| formula | symmetry | case | functional | remark | result | expt. |
|---|---|---|---|---|---|---|
| ScV2O6 | P-1 | double counting: following, bands: r2scan, kelvin: 600, wavelength: 633 | r2SCAN+DMFT at 600 K with no U on the anions | - | R(633 nm) from DMFT 16 %; optical absorption coefficient α at λ = 633 nm (DMFT) 1.0 per μm; photon energy at which an insulator's DMFT absorption coefficient reaches 5 μm⁻¹ 0.7 eV; DMFT solar absorptance of an insulating film 200 nm thick 48 % | - |
| ScAl2Ge | I4/mmm | - | DFT (r2SCAN) | - | magnetic moment 0.00 μB/atom | - |
| pyr-iron(III) fluoride | - | - | r2SCAN+U | - | maximum on-site magnetic moment 4.10 μB; saturation magnetisation μ_0M_s 0.00 T; energy by which FM order is favored over the best competing order -84 meV per magnetic atom | ordered moment = 3.32 μB (pyrochlore, for Fe, neutron diffraction); FeF3 (R-3c): saturation magnetisation = 0.004 T (300 K, weak net moment of antiferromagnet) |
| TaMo2 | I4/mmm | - | DFT (r2SCAN) | - | enthalpy of formation -0.19 eV atom⁻¹ | - |
| orthorhombic strontium thulium tantalum oxide Sr2TmTaO6 | Imm2 | (110)-oriented surface | DFT (r2SCAN) | perhaps lowered by a distortion | surface formation energy 1.50 J/m^2 | - |
| CaZrV2O8 | I-4m2 | - | a fit to the RPA's screening (on r2SCAN's bands) | - | range-separation parameter μ 1.38 Å⁻¹ | - |
| tetragonal bismuth nickel oxide Bi2NiO6 | P42/mnm | - | Boltzmann equation in r2SCAN | without scattering by electrons or spins | ratio of largest to smallest principal lattice thermal conductivity at 300 K from the phonon Boltzmann equation at the r²SCAN level 1.04; lattice thermal conductivity along the least conductive direction at 300 K (BTE, r2SCAN) 9.66 W/(m K); r²SCAN-calculated mean κph at 300 K 9.8 W/(m K) | - |
| monoclinic calcium metavanadate (CaV2O6) | C2/m | - | HSE06, on the structure from r2SCANh | - | high-frequency dielectric constant (HSE06) 3.47 | - |
| orthorhombic CdGeAsP | I212121 | - | Boltzmann equation in r2SCAN+rVV10 | - | coherence fraction κC/(κP + κC) at 300 K in vdW-corrected r2SCAN 0.72 %; ratio of largest to smallest principal lattice thermal conductivity at 300 K from the phonon Boltzmann equation at the r²SCAN level 1.15; lattice thermal conductivity along the least conductive direction at 300 K (BTE, r2SCAN) 7.60 W/(m K); mean phonon Γ/ω (r2SCAN+vdW, 300 K) 1.0 %; r2SCAN BTE lattice thermal conductivity at 300 K, averaged over x, y and z 8.24 W/(m K) | - |
| cubic Ti-Ru compound Ti3Ru | Fm-3m | - | DFT (r2SCAN) | - | crystal density 6.46 g/cm^3; E_compound − E_competing phases 76 meV atom⁻¹; cohesive energy of the solid 5.44 eV atom⁻¹; electronic density of states at the Fermi level N(EF) 0.64 per eV per atom | - |
| orthorhombic LaGeSb | Cmcm | - | DFT (r2SCAN) | - | r2SCAN electron-phonon resistivity at 300 K in the lowest-resistivity direction 13.11 μΩ cm; ρ_max/ρ_min over crystal directions in r2SCAN 12.77; phonon contribution to the resistivity at 77 K (Ziman formula, r2SCAN meta-GGA) 4.02 μΩ cm; temperature coefficient of the phonon-limited resistivity at 300 K in r2SCAN 0.351 % per K; Drude relaxation time at 300 K (r2SCAN) 11.4 fs; unscreened plasma frequency ωp from the r²SCAN functional 4.42 eV | - |
| tetragonal ordered CdSe0.5S0.5 | I-42d | temperature: 300, bands: hse06, carriers: electrons, doping: 19 | r2SCAN's bands fitted to HSE06's (with spin-orbit coupling) | - | bandgap of the input band structure (HSE06 with SOC) 1.73 eV | - |